DFT results

compound  symmetry  system  theory  result
KLi4NbO5  #2  under biaxial strain of +1.5% in the (001) plane  PET-OMAD-S+D3(BJ) (machine-learned potential)  strain energy per atom 2.976 meV atom⁻¹; mean in-plane normal stress in the tension-positive convention 3.032 GPa
TiSiO4  Cmmm  +0.5% biaxial strain in the (010) plane  rigid-ion Morse (force field)  strain energy per atom 0.945 meV atom⁻¹; mean in-plane normal stress in the tension-positive convention 3.203 GPa
cubic InAs  #216  under biaxial strain of +1.5% in the (110) plane  GFN1-xTB (tight binding)  strain energy per atom 2.797 meV atom⁻¹; mean in-plane normal stress in the tension-positive convention 1.082 GPa
KLaTi2O6  #38  under biaxial strain of -2% in the (001) plane  PBEsol+U  strain energy per atom 12.37 meV atom⁻¹; mean in-plane normal stress in the tension-positive convention -8.252 GPa
γ-Si3N4  Fd-3m  +1.8% shear strain between [001] and [110]  GFN1-xTB (tight binding)  strain energy per atom 1.875 meV atom⁻¹; shear stress σs 3.703 GPa
CaBe2As2  #164  uniaxially strained by +2% along [0001]  PET-OMAD-S+D3(BJ) (machine-learned potential)  strain energy per atom 2.725 meV atom⁻¹; longitudinal stress in uniaxial tension (+) or compression (−) 2.683 GPa
Ba4FeNiO8  #7  under biaxial strain of +2.25% in the (001) plane  CHGNet 0.3.0 (machine-learned potential)  strain energy per atom 3.829 meV atom⁻¹; mean in-plane normal stress in the tension-positive convention 1.558 GPa
HfSnO4  Cmmm  +2% uniaxial strain along [100]  PET-MAD-S 1.6 (machine-learned potential)  strain energy per atom 5.096 meV atom⁻¹; longitudinal stress in uniaxial tension (+) or compression (−) 6.558 GPa
ordered Sn0.5Ge0.5O2  #65  uniaxially strained by -3% along [001]  DFT (PBEsol)  strain energy per atom 11.18 meV atom⁻¹; longitudinal stress in uniaxial tension (+) or compression (−) -11.15 GPa
ordered Al0.75Ga0.25Sb  #215  under biaxial strain of +1% in the (001) plane  PET-OMAD-S (machine-learned potential)  strain energy per atom 1.362 meV atom⁻¹; mean in-plane normal stress in the tension-positive convention 0.745 GPa
spinel CdAl2O4  Fd-3m  +1.6% uniaxial strain along [001], other dimensions held  DFT (PBEsol)  strain energy per atom 1.774 meV atom⁻¹; longitudinal stress in uniaxial tension (+) or compression (−) 3.753 GPa
WTiSi2  Pmc21  +3% biaxial strain in the (001) plane  PET-OMat-S (machine-learned potential)  strain energy per atom 22.53 meV atom⁻¹; mean in-plane normal stress in the tension-positive convention 8.550 GPa
arsenopyrite (FeAsS)  -  -2.25% equibiaxial strain in (001), other strain components zero  PET-OMAD-S (machine-learned potential)  strain energy per atom 18.87 meV atom⁻¹; mean in-plane normal stress in the tension-positive convention -10.26 GPa
InGaAlSb3  P3m1  +2% uniaxial strain along [1-100]  DFT (PBEsol)  strain energy per atom 2.149 meV atom⁻¹; longitudinal stress in uniaxial tension (+) or compression (−) 1.281 GPa
K3NaCr2O8  #164  under biaxial strain of +1% in the (10-10) plane  DFT (PBEsol)  strain energy per atom 0.421 meV atom⁻¹; mean in-plane normal stress in the tension-positive convention 0.626 GPa
ordered SnS1.75Se0.25  #160  under biaxial strain of +1.2% in the (0001) plane  MACE-MPA-0+D3(BJ) (machine-learned potential)  strain energy per atom 2.139 meV atom⁻¹; mean in-plane normal stress in the tension-positive convention 1.192 GPa